Simulation summary

KYRuH6 (space group F-43m), Ba substituting for K, 1 in 8 by HSE06 hybrid DFT -> theoretical widest gap near the Fermi level 3.485 eV, theoretical gap between filled and empty levels 0.000 eV
PdZnF6 (space group #148) by TM -> theoretical widest gap near the Fermi level 1.926 eV, theoretical gap between filled and empty levels 1.926 eV
Cd3SSe2 (space group #156) by SCAN -> theoretical widest gap near the Fermi level 1.020 eV, theoretical gap between filled and empty levels 1.020 eV
Mg2GeO4 (space group Fd-3m) by HISS -> theoretical widest gap near the Fermi level 6.613 eV, theoretical gap between filled and empty levels 6.613 eV [observed: Mg2GeO4 (spinel, Fd-3m): optical gap 5.1 eV (film, spectroscopic ellipsometry)]